Formula	Symmetry	Method	Result	experiment
Zr3GeO8	I-42m	DFT (r2SCAN)	ρ 5.97 g/cm^3; cohesive energy E_c 6.91 eV/atom	-
Ta5W3	P4/mmm	r2SCAN+rVV10	ρ 17.82 g/cm^3; energy above the convex hull of competing phases 1 meV/atom; cohesive energy E_c 8.45 eV/atom; density of states at the Fermi level 0.85 per eV per atom	-
alpha-copper(II) orthovanadate	P-1, triclinic	r2SCAN+U	ρ 4.50 g/cm^3; energy above the convex hull of competing phases 6 meV/atom	density 4.5 g/cm³ (mcbirneyite, calculated from X-ray cell)
tetragonal Ca2Pt3Sb4	I4/mmm, tetragonal	DFT (r2SCAN)	ρ 9.07 g/cm^3; energy above the convex hull of competing phases 128 meV/atom; cohesive energy E_c 4.26 eV/atom; density of states at the Fermi level 0.40 per eV per atom	-
SrTe2	I4/mcm	r2SCAN+rVV10	ρ 5.49 g/cm^3; energy above the convex hull of competing phases 14 meV/atom; cohesive energy E_c 3.64 eV/atom	-
rhombohedral tin monoselenide	R3m, rhombohedral	r2SCAN+rVV10	ρ 6.07 g/cm^3; energy above the convex hull of competing phases 40 meV/atom; cohesive energy E_c 3.52 eV/atom	SnSe (Pnma): cohesive energy 619 kJ/mol (heats of formation); SnSe (orthorhombic, Pnma): density 6.179 g/cm³ (300 K)
tetragonal V8O	I4/mmm, tetragonal	DFT (r2SCAN)	ρ 6.25 g/cm^3; energy above the convex hull of competing phases 11 meV/atom; cohesive energy E_c 5.00 eV/atom; density of states at the Fermi level 0.90 per eV per atom	-
trigonal HfTeS	P3m1, trigonal	vdW-DF-cx	ρ 7.37 g/cm^3; energy above the convex hull of competing phases 14 meV/atom; density of states at the Fermi level 0.25 per eV per atom	-